1. quartz (SiO<sub>2</sub>) (space group P3<sub>2</sub>21, #154), complex of Zr at the Si position and an O-site vacancy, charge -1, spin 1/2, about C1 symmetry, nucleus: O with 2 Si at 1.60 to 1.68 Å, 3.91 Å from the atom with the most spin: r2SCAN on HSE06 geometries ¹⁷O quadrupole coupling constant -4.65 MHz, net spin within the atom's Voronoi cell 0.018 electrons
2. clean Cu(111), reaction Hf(NMe2)4 → C8H23HfN4* + H* (by C-H scission; Hf(NMe2)4 = tetrakis(dimethylamido)hafnium) at a full inhibitor layer of 1-octanethiol (bound by OctSH → C8H17S* + ½ H2; 6.1 per nm²), less one molecule per cell,, 1.48 nm² cell, gas at 10 Pa: transition-state theory on optB88-vdW//r2SCAN+rVV10 (remark: not checked against measurements; from a constrained structure, not a true saddle; the final products' energy is unknown; with estimated vibrations) log10 of the net rate per site in s⁻¹ at 150 °C, for this reaction in the absence of competing ones -54.2, log10 of the net rate per site in s⁻¹ at 250 °C, for this reaction in the absence of competing ones -44.9, log10 of the net rate per site in s⁻¹ at 350 °C, for this reaction in the absence of competing ones -38.5
3. one Ru atom on free-standing monolayer 1H-MoS2 with one S vacancy in the upper face, at 2% biaxial tension, where it lands from below: r2SCAN+rVV10 atoms-in-molecules (AIM) charge on Ru 0.45 e, site-projected moment of Ru (Hirshfeld scheme) 1.43 μB, total magnetic moment 2 μB, shortest Ru-S distance 2.26 Å, shortest Ru-Mo distance 2.64 Å
4. Hf2Si (space group I4/mcm), interstitial Hf, in an open site, not as a dumbbell, lowest such form found: PBEsol + dilute-defect thermodynamics (remark: not checked against measurements) effective formation energy at 300 °C in the stoichiometric crystal 7.00 eV, effective formation energy at 300 °C with 0.2 at.% excess Hf 5.86 eV, effective formation energy at 300 °C with 0.2 at.% excess Si 7.86 eV